DFT results

Calculations on gaseous WOBr4 (name: tetrabromooxotungsten) with PBE0-D3(BJ)//ωB97X-D3(BJ) (remark: not checked against measurements) yield a VIE of 9.70 eV, an adiabatic ionization energy (AIE) including structural rearrangement of the cation of 9.25 eV, an EA_vert of 3.54 eV, an adiabatic EA of 3.71 eV and an E(neutral) − E(anion) at the anion's equilibrium geometry of 3.84 eV. Calculations on gaseous Cr(CO)6 (name: hexacarbonylchromium) with ωB97M-V//ωB97X-D3(BJ) (remark: far from the other functionals) yield a VIE of 8.28 eV. With B2GP-PLYP-D3(BJ)//ωB97X-D3(BJ), we obtain for gaseous BOF2 (name: difluorooxoboron) (remark: not checked against measurements) a VIE of 14.02 eV, an adiabatic ionization potential of 13.13 eV, an EA_vert of 3.14 eV, an adiabatic EA of 3.70 eV and an E(neutral) − E(anion) at the anion's equilibrium geometry of 4.34 eV. Calculations on gaseous Nb(NtBu)Cl2 (name: (tert-butylimido)dichloroniobium) with PBE0-D3(BJ)//ωB97X-D3(BJ) (remark: not checked against measurements) yield a VIE of 7.98 eV, an adiabatic ionization potential of 7.54 eV and an EA_vert of 1.32 eV.